Calculated properties

formula, theory, remark, harmonic Gibbs free energy of adsorption at 10 Pa and 200 °C [eV], harmonic Gibbs free energy of adsorption at 10 Pa and 300 °C [eV], harmonic Gibbs free energy of adsorption at 10 Pa and 400 °C [eV]
MoOI2 adsorbed on Mo(110), rev-vdW-DF2, "this method missed its lab check on binding energies; some starts fell apart, so it may be short-lived", -4.71, -4.41, -4.10